Relaxed structures from a DFT study of interstitial Ta in In3AlAs4 (P-43m)

They can include metastable forms and reference structures, such as a clean host or a free molecule. Learned potentials proposed many of the starting structures, and made any amorphous part.

A periodic cell (Al6As24In18Ta, charge +3, atomic moments summing to 1.2 μB), relaxed in r2SCAN+rVV10:
49
Lattice="-5.9727 -5.9727 5.9727 -5.9727 5.9727 5.9727 -5.9727 0 -11.9455" pbc="T T T"
As -10.5 -1.398 -7.361
As -7.348 1.428 -7.434
Al -11.928 0.041 -5.96
In -8.946 -2.916 -5.943
Al -5.981 0.04 -5.921
In -8.948 2.816 -5.939
As -7.405 -1.397 -4.516
As -10.554 1.428 -4.451
As -4.549 1.472 -4.527
As -10.625 -4.62 -4.419
In -5.959 -2.929 -2.976
In -3.021 0.026 -2.959
In -11.902 3.167 -3.046
In -11.967 -2.809 -2.872
In -8.919 0.042 -2.947
As -13.251 1.373 -1.49
As -16.444 -1.387 -1.386
As -10.401 -1.42 -1.365
As -4.554 -1.395 -1.409
As -7.38 1.468 -1.404
As -10.536 4.514 -1.308
Al -11.789 0.031 0.016
Al -5.968 0.018 0.031
Al -0.153 0.019 0.045
Ta -14.931 0.108 0.032
In -8.894 -2.997 0.078
In -8.928 2.955 0.063
As -13.403 -1.388 1.448
As -1.538 -1.43 1.43
As -7.439 4.61 1.439
As -7.378 -1.399 1.47
As -10.495 1.457 1.509
As -4.549 1.461 1.464
In -6.071 2.987 2.922
In -5.969 -2.928 3.039
In -8.908 0.025 3.019
In -3.013 0.039 3.012
In -11.823 -2.983 3.111
In -14.946 0.018 3.237
As -7.408 -4.515 4.528
As -10.464 -1.358 4.6
As -13.313 1.483 4.581
As -7.38 1.474 4.587
In -9.015 2.972 5.949
In -8.977 -3.017 5.973
Al -11.94 0.012 6.006
As -7.372 -1.457 7.347
As -10.565 1.483 7.427
In -8.916 0.038 8.774

A periodic cell (Al6As24In18Ta, charge -1), relaxed in r2SCAN+rVV10 with forces of up to 0.19 eV/Å left:
49
Lattice="-5.9727 -5.9727 5.9727 -5.9727 5.9727 5.9727 -5.9727 0 -11.9455" pbc="T T T"
In -8.863 -0.005 -8.962
As -7.213 1.501 -7.622
As -10.433 -1.357 -7.346
Al -5.949 0.007 -6.071
In -8.963 2.672 -6.081
In -9.428 -3.074 -5.516
As -7.429 -1.395 -4.683
As -13.317 -1.515 -4.591
As -10.608 1.42 -4.479
As -4.621 1.49 -4.518
In -11.465 -3.111 -3.396
In -14.78 0 -3.125
In -5.926 -2.76 -3.026
In -8.907 -0.001 -3.022
In -2.976 0.114 -3.006
In -6.026 3.025 -2.881
In -11.866 3.16 -2.905
As -10.491 -1.443 -1.5
As -10.297 4.709 -1.476
As -4.488 -1.325 -1.414
As -13.366 1.414 -1.417
As -7.459 1.454 -1.366
As -7.217 -4.269 -1.202
Al -11.906 -0.078 -0.094
Al -5.995 0.026 0.012
In -9.118 2.956 0.035
In -9.047 -2.884 0.085
Ta -15.057 0.081 0.158
As -13.41 -1.6 1.243
As -4.528 1.396 1.435
As -7.493 4.544 1.418
As -7.4 -1.385 1.479
As -10.636 1.385 1.494
As -16.836 0.055 1.96
In -14.237 0.823 2.644
In -6.036 2.961 2.874
In -8.959 0.054 3.001
In -5.923 -2.868 3.066
As -7.398 -4.468 4.542
As -7.425 1.49 4.549
As -10.526 -1.369 4.572
Al -6.124 5.821 5.837
Al -6.007 0.01 5.948
In -9.008 -2.968 5.988
Al -11.965 -0.019 6.037
In -9.123 2.894 5.964
As -7.524 4.398 7.333
As -10.594 1.397 7.501
As -10.465 -1.456 10.413
